Simulation summary

## MgSc2SnO6 (R3, no. 146)
r²SCAN results
gap slope with pressure: 40.9 meV/GPa
calculated gap slope with log volume: -6.97 eV
calculated least direct gap slope with log volume: -6.95 eV
hydrostatic bulk modulus: 171 GPa

## Cs(NH3)OH (P2_1/c, no. 14)
r2SCAN+rVV10 results
gap slope with pressure: 203 meV/GPa
calculated gap slope with log volume: -5.00 eV
calculated least direct gap slope with log volume: -5.21 eV
hydrostatic bulk modulus: 24.6 GPa

## Ga2Ge2O7 (P2_1/c, no. 14)
r²SCAN results
gap slope with pressure: 42.6 meV/GPa
calculated gap slope with log volume: -4.78 eV
calculated least direct gap slope with log volume: -4.67 eV
hydrostatic bulk modulus: 112 GPa

## PSe2 (C2/m, no. 12)
r2SCAN+rVV10 results
gap slope with pressure: -11.6 meV/GPa
calculated gap slope with log volume: 0.22 eV
calculated least direct gap slope with log volume: 4.21 eV
hydrostatic bulk modulus: 18.7 GPa

## Ca3Al3N5 (P-1, no. 2)
r²SCAN results
gap slope with pressure: 47.4 meV/GPa
calculated gap slope with log volume: -5.69 eV
calculated least direct gap slope with log volume: -5.95 eV
hydrostatic bulk modulus: 120 GPa

## MgHgSe2 (R3m, no. 160)
r2SCAN+rVV10 results
gap slope with pressure: 42.8 meV/GPa
calculated gap slope with log volume: -2.20 eV
calculated least direct gap slope with log volume: -2.20 eV
hydrostatic bulk modulus: 51.5 GPa

## Cs3PaSe8 (I-42m)
r2SCAN+rVV10 results
gap slope with pressure: -1.8 meV/GPa
calculated gap slope with log volume: 0.03 eV
calculated least direct gap slope with log volume: -0.09 eV
hydrostatic bulk modulus: 18.6 GPa

## C30H32N2 (P-1)
r2SCAN+rVV10 results
gap slope with pressure: -132 meV/GPa
calculated gap slope with log volume: 1.40 eV
calculated least direct gap slope with log volume: 1.36 eV
hydrostatic bulk modulus: 10.7 GPa

## Ba3Cu2Fe2O5Se2 (I4/mmm, no. 139)
r²SCAN results
gap slope with pressure: 43.3 meV/GPa
calculated gap slope with log volume: -3.89 eV
calculated least direct gap slope with log volume: -4.08 eV
log moment slope with log volume: 0.10
hydrostatic bulk modulus: 90.0 GPa

## Ag2Al2TeSe3 (C2, no. 5)
r2SCAN+rVV10 results
gap slope with pressure: 50.2 meV/GPa
calculated gap slope with log volume: -2.90 eV
calculated least direct gap slope with log volume: -2.90 eV
hydrostatic bulk modulus: 57.7 GPa

## Ba2Sr2Sb2S (I4/mmm, no. 139)
r2SCAN+rVV10 results
gap slope with pressure: -39.4 meV/GPa
calculated gap slope with log volume: 1.41 eV
calculated least direct gap slope with log volume: 1.33 eV
hydrostatic bulk modulus: 35.7 GPa

## C12H19Ga (P-1, no. 2)
r2SCAN+rVV10 results
gap slope with pressure: -92.4 meV/GPa
calculated gap slope with log volume: 0.95 eV
calculated least direct gap slope with log volume: 0.77 eV
hydrostatic bulk modulus: 10.3 GPa

## Lu2Mo3O12 (C2/c)
r²SCAN results
gap slope with pressure: 9.8 meV/GPa
calculated gap slope with log volume: -0.83 eV
calculated least direct gap slope with log volume: -0.51 eV
hydrostatic bulk modulus: 84.2 GPa

## trititanium pentaoxide (P2/c, no. 13)
r2SCAN+U results
gap slope with pressure: -10.5 meV/GPa
calculated gap slope with log volume: 2.03 eV
calculated least direct gap slope with log volume: 1.92 eV
log moment slope with log volume: 0.64
hydrostatic bulk modulus: 193 GPa

## Bi2MnPdO6 (R3)
r2SCAN+U results
gap slope with pressure: -18.1 meV/GPa
calculated gap slope with log volume: 1.89 eV
calculated least direct gap slope with log volume: 1.67 eV
log moment slope with log volume: 0.31
hydrostatic bulk modulus: 104 GPa

## SrAlGeH (P3m1, no. 156)
r²SCAN results
gap slope with pressure: -8.0 meV/GPa
calculated gap slope with log volume: 0.40 eV
calculated least direct gap slope with log volume: -1.06 eV
hydrostatic bulk modulus: 50.1 GPa

## MgZn2F6 (P-31m, no. 162)
r²SCAN results
gap slope with pressure: 29.9 meV/GPa
calculated gap slope with log volume: -3.11 eV
calculated least direct gap slope with log volume: -3.87 eV
hydrostatic bulk modulus: 104 GPa

## OsC3O3I2 (C2/m, no. 12)
r2SCAN+rVV10 results
gap slope with pressure: -65.1 meV/GPa
calculated gap slope with log volume: 0.68 eV
calculated least direct gap slope with log volume: 0.81 eV
hydrostatic bulk modulus: 10.5 GPa

## AgAsOF4 (P2_1/c, no. 14)
r²SCAN results
gap slope with pressure: -22.4 meV/GPa
calculated gap slope with log volume: 0.74 eV
calculated least direct gap slope with log volume: 0.74 eV
hydrostatic bulk modulus: 32.9 GPa

## Mg2VO4 (I4_1/amd, no. 141)
r2SCAN+U results
gap slope with pressure: 0.8 meV/GPa
calculated gap slope with log volume: -0.14 eV
calculated least direct gap slope with log volume: -0.21 eV
log moment slope with log volume: 0.23
hydrostatic bulk modulus: 169 GPa

## BaNd2FeS5 (I4/mcm, no. 140)
r²SCAN results
remark: 4f levels left out; 4f moments left out
gap slope with pressure: 3.7 meV/GPa
calculated gap slope with log volume: -0.25 eV
calculated least direct gap slope with log volume: -0.29 eV
log moment slope with log volume: 0.02
hydrostatic bulk modulus: 66.7 GPa

## cubic LiRhO2
r²SCAN results
gap slope with pressure: 11.0 meV/GPa
calculated gap slope with log volume: -1.46 eV
calculated least direct gap slope with log volume: -1.45 eV
hydrostatic bulk modulus: 133 GPa

## C6H8BaO10S2 (P-1, no. 2)
r2SCAN+rVV10 results
gap slope with pressure: -59.2 meV/GPa
calculated gap slope with log volume: 2.08 eV
calculated least direct gap slope with log volume: 1.69 eV
hydrostatic bulk modulus: 35.1 GPa

## CaPdTeO6 (P-31c, no. 163)
r²SCAN results
gap slope with pressure: 15.8 meV/GPa
calculated gap slope with log volume: -1.61 eV
calculated least direct gap slope with log volume: -1.65 eV
hydrostatic bulk modulus: 102 GPa